Calculated properties

compound & space group & theory & remark & energy of mixing from MnRu2Sb and MnRu2As in the Fm-3m structure [meV/atom] \\
\hline
Mn$_2$Ru$_4$SbAs & P4/mmm, #123 & RPA@PBEsol & doubtful: it includes the strain energy of another functional's geometry & 31.41 \\